Simulation summary

Compound & Space group & Case & Method & Remark & Result \\
\hline
BH⁺ + NH3 + 2e⁻ channel in electron ionization of gas-phase BH(NH3) & - & - & ωB97M-V//ωB97X-D3(BJ) & not checked against measurements; a ground state's spin is unsure & minimum energy thermochemically required for the reaction at 0 K 10.41 eV \\
the aqueous half-reaction [MoF2(OH)2(H2O)2] + e⁻ ⇌ [MoF2(OH)2(H2O)2]⁻ & - & - & PBE0-D3(BJ)/SMD//B3LYP-D4 with no outer waters and a literature proton hydration energy & the same calculation in ωB97M-V/SMD missed its lab check; the method's mean absolute error on like measurements is 0.38 V & standard-state reduction potential referenced to SHE -0.94 V \\
e + HfClBr2 → Cl + HfBr2+ + 2e (dissociative ionization, gas phase) & - & - & r²SCAN-D4//ωB97X-D3(BJ) & not checked against measurements & minimum energy thermochemically required for the reaction at 0 K 12.64 eV \\
interstitial O at the metastable form of the Σ5 (310)[001] symmetric tilt grain boundary in θ-CuAl2 & - & most stable interstitial site, one solute atom per 0.91 nm² & DFT-r2SCAN & not checked against measurements; a lower structure may exist & segregation energy referenced to an interstitial site in bulk CuAl2 (negative values favor segregation) -0.35 eV \\
Si(100) 2×1 with both atoms of every dimer bearing one Cl, and F in place of 5.1 Cl per nm² & - & in-plane supercell area: 1.18 nm2 & HSE06//r²SCAN+rVV10 & r2SCAN+rVV10 missed its lab check on level shifts & VBM of the upper half of the slab vs. vacuum -6.91 eV; lowest unoccupied state in the upper half of the slab, referenced to the vacuum level -5.22 eV \\
surface step H2O* + Cl* ⟶ HCl* + OH* on Mo5Si3(110) terminated by Si & - & - & harmonic transition-state theory on r²SCAN+rVV10//rev-vdW-DF2 & the same calculation in rev-vdW-DF2 missed its lab check on barriers & log₁₀(k1/s⁻¹), forward step, per site with θ = 1 for each adsorbed reactant, T = 200 °C 4.3; log₁₀(k1/s⁻¹), forward step, per site with θ = 1 for each adsorbed reactant, T = 300 °C 5.6; log₁₀(k1/s⁻¹), forward step, per site with θ = 1 for each adsorbed reactant, T = 400 °C 6.5; log10 of the reverse rate constant in s⁻¹ at 300 °C, per site at unit coverages 12.1 \\
an isolated pair of neutral La and Ta atoms & - & lowest electronic state found, spin-unrestricted & scalar-relativistic MP2 & unlike r2SCAN's & N↑ − N↓ at 1.5 Å separation 2; N↑ − N↓ at 1.6 Å separation 2; N↑ − N↓ at 1.8 Å separation 2; N↑ − N↓ at 2 Å separation 0.00; N↑ − N↓ at 2.2 Å separation 0.00 \\
amorphous HfO2 with 6.7 OH per nm² & - & reaction [C2H5O]* + HfCp(NMe2)3 → NMe2* + [C2H5O]Hf(C5H5)(NMe2)2 (HfCp(NMe2)3 = (cyclopentadienyl)tris(dimethylamido)hafnium) at a full inhibitor layer of ethanol (bound by EtOH + OH* → C2H5O* + H2O; 5.9 per nm²), less one molecule per cell,, 1.19 nm² cell & HSE06-D3(BJ)//r²SCAN+rVV10 & not checked against measurements; a higher saddle may lie on the way; from a constrained structure, not a true saddle; one patch of a glass that a learned potential made; the constraint may raise the top & ETS − E(separated reactants) 2.00 eV; energy barrier with respect to the adsorbed state 3.01 eV \\
hydrogen-passivated germanium (110) surface & - & reaction SiH4(g) + H* → SiH3* + H2(g) (exchange with a surface group; the molecule's Si atom gives one of its own H atoms to the leaving group, and takes the surface's) at a surface Ge atom, 1.36 nm² simulation cell & rev-vdW-DF2//r²SCAN+rVV10 & not checked against measurements & E_ads of the unreacted molecule (negative = bound) -0.13 eV; overall reaction energy, from separated reactants to separated products -0.25 eV; reaction energy excluding product desorption (separated reactants to adsorbed products) -0.29 eV; ΔE_des of the gaseous product 0.04 eV \\
rutile SnO2 & P42/mnm & Sn vacancy, charge -2, spin 1, about Ci symmetry, nucleus: Sn with 6 O at 1.93 to 2.12 Å, 2.1 Å from the atom with the most spin, mean of 2 alike & DD-PBE0 on HSE06 geometries & this charge is never the stable one & spin density integrated over the atom's Voronoi cell -0.005 electrons \\
isolated system of one neutral argon atom and one neutral calcium atom & - & state: lowest found, energy reference: free atoms & scalar-relativistic ωB97M-V & not checked against measurements & interaction energy at a separation of 0.5 Å 836.8 eV; interaction energy at a separation of 0.6 Å 512.6 eV; interaction energy at a separation of 0.7 Å 335.0 eV; interaction energy at a separation of 0.8 Å 216.0 eV; interaction energy at a separation of 0.9 Å 139.8 eV; interaction energy at a separation of 1 Å 94.03 eV \\
8-formula-unit anatase TiO2 cell containing 2 In_Ti and 2 F_O & - & most stable configuration found, cell and ions fully relaxed, P-421m symmetry, ideal anatase axes (a ≤ b), single-domain response at fixed strain, T = 0 K & r²SCAN+rVV10 with PBEsol's Born charges and ε∞ & this method missed its lab check & orientationally averaged static dielectric constant 39.6; a-axis static dielectric constant 48.0; b-axis static dielectric constant 48.0; static dielectric tensor component εcc 22.8 \\